RPBE run on one Cu atom adsorbed on two Re monolayers grown pseudomorphically on Ru(0001) (remark: the same calculation in r2SCAN+rVV10 missed its lab check on metal adatoms; the added element's arrangement is assumed) finished: adatom binding energy relative to the free atom (negative = bound) = -2.900 eV
DFT-PBEsol run on Ru monomer on Cu(111) with a quarter of the first-layer atoms replaced by Mo (remark: the same calculation in r2SCAN+rVV10 missed its lab check on metal adatoms; the adatom is metastable, as it's lower once it enters or rearranges the surface; the added element's arrangement is assumed) finished: adatom binding energy relative to the free atom (negative = bound) = -6.076 eV
RPBE run on Mn adatom on W(110) (remark: the same calculation in r2SCAN+rVV10 missed its lab check on metal adatoms) finished: adatom binding energy relative to the free atom (negative = bound) = -3.106 eV